Simulation summary

double perovskite Ba2MgWO6, point defect V_Ba^{0}, 30 atoms per supercell; PBE; net spin moment of the cell 2 μB; largest spin moment on one atom 0.199 μB
Li3 P1 S4 [Fmm2], point defect Si_P, 1 in every 4, with -0.75% equibiaxial strain parallel to (110) in the ordered crystal's frame; PBE+D3(BJ) (remark: doubtful: the moment doesn't fit the electron count, so bands are partly filled on this k-mesh); net spin moment of the cell 0.629 μB; largest spin moment on one atom 0.063 μB
Al1 Ga2 In1 O6 [R3], point defect V_In^{0}, 40 atoms per supercell; PBE; net spin moment of the cell 3 μB; largest spin moment on one atom 0.511 μB
As1 In1, point defect In_As^{0}, 32 atoms per supercell; PBEsol (remark: doubtful: the moment doesn't fit the electron count, so bands are partly filled on this k-mesh); net spin moment of the cell 0.962 μB; largest spin moment on one atom 0.242 μB
Ge2 Si3 Sn1 [P3m1], point defect H_i^{0}, 24-atom supercell, +1% in-plane biaxial strain, (0001)-oriented in the ordered crystal's frame; r2SCAN (remark: doubtful); net spin moment of the cell 0.334 μB; largest spin moment on one atom 0.034 μB
Ga3 In1 S4 [P3m1], point defect V_Ga^{0} (site 2 of 3), 32 atoms per supercell; r2SCAN+D3(BJ); net spin moment of the cell 1 μB; largest spin moment on one atom 0.093 μB
NbFeSb [F-43m], Zr substituting for Nb, 25% Zr; PBEsol (remark: doubtful); net spin moment of the cell 0.209 μB; largest spin moment on one atom 0.063 μB
Ge3Si3N8 [P-6], Bi substituting for Ge, 1 in 6; AM05 (remark: doubtful); net spin moment of the cell 0.500 μB; largest spin moment on one atom 0.112 μB